Computed values

Formula	System	Method	Remark	Initial-state Zn 1s core-level shift (CLS) from the mean Zn binding energy in the defect-free film [eV]	Initial-state chemical shift of the Zn 1s XPS binding energy from the same atom's defect-free value [eV]
non-crystalline InGaZnO₄ formed by cooling at 3 kelvin per picosecond	Zn atom (bonded to 4 O; to 5 O without the defect; 2.53 Å from the defect) at an O vacancy holding two H (charge +2; as one H on metal and a hydroxyl; the missing O was bonded to 1 In, 1 Ga and 1 Zn; nearest metals In at 2.0 Å, Ga at 2.0 Å, Zn at 2.5 Å, Zn at 2.9 Å and Ga at 2.9 Å)	r2SCAN	not checked against measurements; a learned potential made the glass; without the cell's charged background, about 0.2 eV higher per unit of positive charge; with the core hole its sign may differ	0.12	0.21